{"formula": "YbSnBr4", "sg": "P2/m, monoclinic", "xc": "r2SCAN+rVV10", "hole density-of-states effective mass [m_e]": 37, "VB effective density of states at room temperature [cm⁻³]": 5.7e+21, "energy separation ΔE to the next valence band [eV]": 0.00}
{"formula": "NpGeBr6", "sg": "C2/m, monoclinic", "xc": "r2SCAN+rVV10", "hole density-of-states effective mass [m_e]": 1.8, "VB effective density of states at room temperature [cm⁻³]": 6.2e+19, "VB1–VB2 splitting in the spin channel of the VBM [eV]": 0.35}
{"formula": "In2SiS3", "sg": "P-1", "xc": "r2SCAN+rVV10", "hole density-of-states effective mass [m_e]": 1.4, "VB effective density of states at room temperature [cm⁻³]": 4.3e+19, "energy separation ΔE to the next valence band [eV]": 0.39}
{"formula": "darapskite (Na3(NO3)(SO4)·H2O)", "xc": "r2SCAN+rVV10", "hole density-of-states effective mass [m_e]": 21, "VB effective density of states at room temperature [cm⁻³]": 2.3e+21, "energy separation ΔE to the next valence band [eV]": 0.00}
{"formula": "AgAu2PS4", "sg": "I222, orthorhombic", "xc": "r2SCAN+rVV10", "hole density-of-states effective mass [m_e]": 0.55, "VB effective density of states at room temperature [cm⁻³]": 1e+19, "energy separation ΔE to the next valence band [eV]": 0.49}
{"formula": "MnCl2F", "sg": "C2/m, monoclinic", "xc": "r2SCAN+U", "hole density-of-states effective mass [m_e]": 9.4, "VB effective density of states at room temperature [cm⁻³]": 7.3e+20, "VB1–VB2 splitting in the spin channel of the VBM [eV]": 0.89}
{"formula": "Na2H2P2O7·6H2O", "sg": "C2/c", "xc": "r2SCAN+rVV10", "hole density-of-states effective mass [m_e]": 12, "VB effective density of states at room temperature [cm⁻³]": 1e+21, "energy separation ΔE to the next valence band [eV]": 0.00}
{"formula": "ZnAs2O4", "sg": "P2_1/c, monoclinic", "xc": "r2SCAN+rVV10", "hole density-of-states effective mass [m_e]": 6.6, "VB effective density of states at room temperature [cm⁻³]": 4.3e+20, "energy separation ΔE to the next valence band [eV]": 0.00}
{"formula": "MgN2I2", "sg": "C2/m, monoclinic", "xc": "r2SCAN+rVV10", "hole density-of-states effective mass [m_e]": 5.2, "VB effective density of states at room temperature [cm⁻³]": 3e+20, "energy separation ΔE to the next valence band [eV]": 0.00}
{"formula": "NbOF3", "sg": "Aem2, orthorhombic", "xc": "r2SCAN+rVV10", "hole density-of-states effective mass [m_e]": 4.6, "VB effective density of states at room temperature [cm⁻³]": 2.5e+20, "energy separation ΔE to the next valence band [eV]": 0.22}
{"formula": "VCl2F", "sg": "C2/m, monoclinic", "xc": "r2SCAN+U+rVV10", "hole density-of-states effective mass [m_e]": 10, "VB effective density of states at room temperature [cm⁻³]": 7.9e+20, "VB1–VB2 splitting in the spin channel of the VBM [eV]": 0.01}
{"formula": "AgTiPS5", "sg": "P-1, triclinic", "xc": "r2SCAN+rVV10", "hole density-of-states effective mass [m_e]": 4.8, "VB effective density of states at room temperature [cm⁻³]": 2.7e+20, "energy separation ΔE to the next valence band [eV]": 0.06}
{"formula": "NiN2Se2", "sg": "C2/m, monoclinic", "xc": "r2SCAN+rVV10", "hole density-of-states effective mass [m_e]": 2.1, "VB effective density of states at room temperature [cm⁻³]": 7.5e+19, "energy separation ΔE to the next valence band [eV]": 0.02}
{"formula": "C7H17NaO10", "sg": "P2_1, monoclinic", "xc": "r2SCAN+rVV10", "hole density-of-states effective mass [m_e]": 13, "VB effective density of states at room temperature [cm⁻³]": 1.2e+21, "energy separation ΔE to the next valence band [eV]": 0.00}
{"formula": "ScPSe2S2", "sg": "P-1, triclinic", "xc": "r2SCAN+rVV10", "hole density-of-states effective mass [m_e]": 2.6, "VB effective density of states at room temperature [cm⁻³]": 1e+20, "energy separation ΔE to the next valence band [eV]": 0.17}
{"formula": "CuAsTe2", "sg": "Pnma", "xc": "r2SCAN+rVV10", "hole density-of-states effective mass [m_e]": 2.1, "VB effective density of states at room temperature [cm⁻³]": 7.6e+19, "energy separation ΔE to the next valence band [eV]": 0.00}
{"formula": "Ge3SCl4", "sg": "Cc, monoclinic", "xc": "r2SCAN+rVV10", "hole density-of-states effective mass [m_e]": 6.2, "VB effective density of states at room temperature [cm⁻³]": 3.9e+20, "energy separation ΔE to the next valence band [eV]": 0.03}
{"formula": "PbMgBr4", "sg": "P2/m, monoclinic", "xc": "r2SCAN+rVV10", "hole density-of-states effective mass [m_e]": 1.1, "VB effective density of states at room temperature [cm⁻³]": 3e+19, "energy separation ΔE to the next valence band [eV]": 0.69}
{"formula": "AuAlSe2", "sg": "Ibam, orthorhombic", "xc": "r2SCAN+rVV10", "hole density-of-states effective mass [m_e]": 0.40, "VB effective density of states at room temperature [cm⁻³]": 6.4e+18, "energy separation ΔE to the next valence band [eV]": 1.79}
{"formula": "AgOsCl5", "sg": "C2/c, monoclinic", "xc": "r2SCAN+rVV10", "hole density-of-states effective mass [m_e]": 9.1, "VB effective density of states at room temperature [cm⁻³]": 6.9e+20, "VB1–VB2 splitting in the spin channel of the VBM [eV]": 0.00}
{"formula": "TaOF3", "sg": "Cmcm, orthorhombic", "xc": "r2SCAN+rVV10", "hole density-of-states effective mass [m_e]": 3.1, "VB effective density of states at room temperature [cm⁻³]": 1.4e+20, "energy separation ΔE to the next valence band [eV]": 0.39}
{"formula": "Nb2SiTe4", "sg": "P2_1/c, monoclinic", "xc": "r2SCAN+rVV10", "hole density-of-states effective mass [m_e]": 1.5, "VB effective density of states at room temperature [cm⁻³]": 4.8e+19, "energy separation ΔE to the next valence band [eV]": 0.12}
{"formula": "TlGaGeF6", "sg": "C2", "xc": "DFT (r2SCAN)", "hole density-of-states effective mass [m_e]": 16, "VB effective density of states at room temperature [cm⁻³]": 1.6e+21, "energy separation ΔE to the next valence band [eV]": 0.62}
{"formula": "BiCl2F", "sg": "Immm", "xc": "r2SCAN+rVV10", "hole density-of-states effective mass [m_e]": 3.5, "VB effective density of states at room temperature [cm⁻³]": 1.6e+20, "energy separation ΔE to the next valence band [eV]": 1.05}
{"formula": "C12H10Li2N4O10", "sg": "P21/m", "xc": "r2SCAN+rVV10", "hole density-of-states effective mass [m_e]": 11, "VB effective density of states at room temperature [cm⁻³]": 9e+20, "energy separation ΔE to the next valence band [eV]": 0.00}
{"formula": "In2Te5(II)", "xc": "r2SCAN+rVV10", "hole density-of-states effective mass [m_e]": 1.7, "VB effective density of states at room temperature [cm⁻³]": 5.4e+19, "energy separation ΔE to the next valence band [eV]": 0.00}
{"formula": "CuGeO3", "sg": "C2/m", "xc": "r2SCAN+rVV10", "hole density-of-states effective mass [m_e]": 8.8, "VB effective density of states at room temperature [cm⁻³]": 6.6e+20, "VB1–VB2 splitting in the spin channel of the VBM [eV]": 0.00}
{"formula": "HfZrS6", "sg": "Pm", "xc": "r2SCAN+rVV10", "hole density-of-states effective mass [m_e]": 2.2, "VB effective density of states at room temperature [cm⁻³]": 8.2e+19, "energy separation ΔE to the next valence band [eV]": 0.00}
{"formula": "Sn2(SO4)3", "sg": "P-1, triclinic", "xc": "DFT (r2SCAN)", "hole density-of-states effective mass [m_e]": 4.4, "VB effective density of states at room temperature [cm⁻³]": 2.3e+20, "energy separation ΔE to the next valence band [eV]": 0.22}
{"formula": "ZrSeSI2", "sg": "P-1, triclinic", "xc": "r2SCAN+rVV10", "hole density-of-states effective mass [m_e]": 2.1, "VB effective density of states at room temperature [cm⁻³]": 7.9e+19, "energy separation ΔE to the next valence band [eV]": 0.27}
{"formula": "AgVO3·H2O", "sg": "Pnma", "xc": "r2SCAN+rVV10", "hole density-of-states effective mass [m_e]": 17, "VB effective density of states at room temperature [cm⁻³]": 1.8e+21, "energy separation ΔE to the next valence band [eV]": 0.00}
{"formula": "AgHg3Cl8", "sg": "P-1", "xc": "r2SCAN+rVV10", "hole density-of-states effective mass [m_e]": 7.5, "VB effective density of states at room temperature [cm⁻³]": 5.2e+20, "VB1–VB2 splitting in the spin channel of the VBM [eV]": 0.21}